First-principles data

SiO2 (P6422), +3% biaxial strain in the (0001) plane
functional: DFT (PBEsol)
electron effective mass m*: 0.52 m₀
observed: SiO2 (amorphous): electron mass 0.5 m_e (film, tunnelling effective mass, thermally grown thin oxide, Fowler-Nordheim tunnelling)

monoclinic ordered Ge0.4Si0.6 (C2/m, monoclinic), (001)-plane biaxial strain: +2%
functional: GFN1-xTB (tight binding)
remark: doubtful: the gap is so narrow that the bands may be inverted
electron effective mass m*: 0.29 m₀

W2Se3S (Cm), +1.5% biaxial strain in the (100) plane
functional: r2SCAN+rVV10
electron effective mass m*: 0.48 m₀

orthorhombic BaPbTi2O6 (Pmm2, orthorhombic), (100)-plane biaxial strain: +1.5%
functional: DFT (PBE)
remark: doubtful
electron effective mass m*: 0.90 m₀

scheelite-type hafnium germanate, +6.75% [100]/[001] shear strain
functional: DFT (PBEsol)
remark: doubtful
electron effective mass m*: 0.73 m₀

Ga4TeSeS2 (P3m1), +0.8% biaxial strain in the (0001) plane
functional: vdW-DF2
remark: doubtful: the gap is so narrow that the bands may be inverted
electron effective mass m*: 0.11 m₀

triclinic Si3GeN4SeO (P1, triclinic), (100)-plane biaxial strain: -1.5%
functional: PBE+D3(BJ)
electron effective mass m*: 0.69 m₀

polar orthorhombic zirconia, biaxially strained by +2% in the (100) plane, cell otherwise fixed
functional: DFT (PBEsol)
remark: doubtful
electron effective mass m*: 1.67 m₀

MgCd2HgS4 (P1), P1 order with 67% unlike pairs
functional: DFT (PBEsol)
electron effective mass m*: 0.14 m₀

TiSn3S8 (R-3m), on the lattice of ZrSn3S8
functional: PW91
electron effective mass m*: 0.60 m₀

monoclinic ordered Sn0.5Si0.5O2 (P21, monoclinic)
functional: DFT (PBEsol)
electron effective mass m*: 0.59 m₀

NaKNb2O6 (R3)
functional: DFT (PBE)
electron effective mass m*: 0.69 m₀

monoclinic YSc2In2N5 (Cm, monoclinic)
functional: DFT (PBE)
electron effective mass m*: 0.46 m₀

monoclinic SnSi2O6 (C2, monoclinic), keeping the TiSi2O6 lattice
functional: PBE+SOC
electron effective mass m*: 0.63 m₀

monoclinic ordered In0.2Ga0.4Al0.4Sb (Cm, monoclinic)
functional: DFT (PBE)
remark: doubtful: the gap is so narrow that the bands may be inverted
electron effective mass m*: 0.02 m₀

GeSi7C8 (P3m1)
functional: GFN1-xTB (tight binding)
electron effective mass m*: 0.55 m₀

orthorhombic Sb2SSeI2 (Pmn21, orthorhombic), [010] axis strained by +2.4%, remaining dimensions unchanged
functional: PBE+D4
electron effective mass m*: 0.31 m₀

3C-SiC (F-43m)
functional: PBEsol+D3
electron effective mass m*: 0.29 m₀
observed: electron mass 0.31 m_e (zincblende)

tetragonal lead scandium niobate (P4/mmm, tetragonal)
functional: DFT (PBEsol)
remark: doubtful
electron effective mass m*: 0.43 m₀

LaScB2O6 (R-3), +0.75% uniaxial strain along [11-20]
functional: DFT (PBEsol)
remark: doubtful
electron effective mass m*: 2.94 m₀

orthorhombic ordered Zn0.5Hg0.5S0.75Se0.25 (Pmm2, orthorhombic), +0.8% axial strain in the [100] direction
functional: DFT (PBE)
remark: doubtful: the gap is so narrow that the bands may be inverted
electron effective mass m*: 0.04 m₀

tetragonal LiBeAs (P4/nmm, tetragonal), [100] axis strained by +2%, remaining dimensions unchanged
functional: GLLB-SC
electron effective mass m*: 0.34 m₀

Sr2ZrGeO6 (Amm2)
functional: DFT (LDA)
electron effective mass m*: 0.35 m₀

monoclinic Cs2PNO6 (Pm, monoclinic)
functional: vdW-DF-cx
electron effective mass m*: 1.08 m₀

trigonal HfSi5C6 (P3m1, trigonal)
functional: GFN1-xTB (tight binding)
electron effective mass m*: 4.20 m₀

monoclinic PbGeO2 (Cm, monoclinic), external pressure of 8 GPa
functional: rev-vdW-DF2
electron effective mass m*: 0.35 m₀

triclinic ordered LiAlSi0.5Ge1.5O6 (P1, triclinic), [100] axis strained by +1.6%, remaining dimensions unchanged
functional: DFT (PBE)
electron effective mass m*: 0.44 m₀

rhombohedral ordered KCl0.6Br0.4 (R-3m, rhombohedral)
functional: DFT (PBEsol)
electron effective mass m*: 0.41 m₀

rhombohedral Mg3InAlO6 (R3m, rhombohedral)
functional: RPBE
electron effective mass m*: 0.35 m₀

chalcopyrite lithium indium diselenide
functional: DFT (PBEsol)
electron effective mass m*: 0.21 m₀

monoclinic Pb6SeTe5 (P2/m, monoclinic)
functional: DFT (PBE)
remark: doubtful
electron effective mass m*: 0.13 m₀

ilmenite-type magnesium metasilicate
functional: mBJ
electron effective mass m*: 0.43 m₀